* V3TaCN (space group Imm2), lattice fixed to that of TaMo3CN: r²SCAN density of states N(E) averaged over approximately EF ± 0.2 eV 0.922 states/eV per atom, directionally averaged bare plasma frequency 2.986 eV, product of resistivity and electron mean free path, averaged over directions 11.89 10⁻¹⁶ Ω m²
* MgBa2Se2I2 (space group I4/mmm): SevenNet-0 (machine-learned potential) elastic constant C44 7.09 GPa, Voigt-Reuss-Hill Poisson ratio ν_VRH 0.334, polycrystalline longitudinal elastic wave velocity vl 2.989 km s⁻¹, S-wave velocity of the polycrystalline material 1.492 km s⁻¹, Debye temperature from elastic constants 151.4 K
* SiSn (space group Cm), at 3 GPa: HSE volume per atom 25.7 Å3/atom
* ordered Sn3.5Ge1.5Pb (space group P3m1): rVV10 calculated energy gap 0.00 eV
* Zr4CN (space group Cmmm): r²SCAN cell parameter a 7.701 Å, b 7.726 Å, lattice constant c 3.356 Å, calculated density 6.501 g cm⁻³, mean nearest-neighbour (NN) spacing 2.288 Å, shortest Zr–neighbor distance in the first coordination shell 2.287 Å
* calcium aluminum oxide CaAl2O4 (space group P21/m), -2.4% uniaxial deformation along [100]: r²SCAN energy difference ΔE with respect to the unstrained lattice 7.882 meV atom⁻¹, uniaxial stress (tension positive) -10.34 GPa
* Ca-Pt-Al-Sn compound Ca3PtAl3Sn2 (space group P-62m): r²SCAN room-temperature resistivity 27.3 micro-ohm cm
* ordered SnSe0.5S1.5 (space group R-3m), ε_biax = +1.2% in the (0001) plane: GGA-PBEsol frequency of the lowest Γ-point optical mode (negative values denote imaginary frequencies) 52.87 cm^-1
* ytterbium copper silicide YbCu2Si2 (space group I4/mmm): GGA-PBEsol E_form -0.53 eV/atom
* Be (space group P63/mmc), shear strain of +3.6% between the [0001] and [11-20] directions: HSE density of states N(E) averaged over approximately EF ± 0.2 eV 0.054 states/eV per atom
* PbCs2Se2O8 (space group R-3m): HSE calculated energy gap 5.18 eV
* Nb-Ni-Rh-Al compound Nb2Ni3RhAl6 (space group I4mm): GGA-PBEsol density of states N(E) averaged over approximately EF ± 0.4 eV 0.482 states/eV per atom
* ordered Nb4Al0.5Ga0.5Ge (space group P422): PET-MAD-S 1.6 (machine-learned potential) elastic constant C44 115.2 GPa, maximum zone-centre vibrational frequency of the computational cell 405.1 cm^-1, Voigt-Reuss-Hill Poisson ratio ν_VRH 0.241, polycrystalline longitudinal elastic wave velocity vl 6.081 km s⁻¹, S-wave velocity of the polycrystalline material 3.553 km s⁻¹, Debye temperature from elastic constants 455.4 K
* Sr2ZrTiO6 (space group C2/m): HSE calculated smallest direct gap 4.225 eV
* Ti2SnS6 (space group P-3m1): GGA-PBEsol (remark: doubtful: it includes the strain energy of another functional's geometry) E_form -1.04 eV/atom
* MoSi2-type AlAu2, -0.8% uniaxial deformation along [110]: HSE (remark: without LO-TO splitting) top zone-centre optical mode 205 cm^-1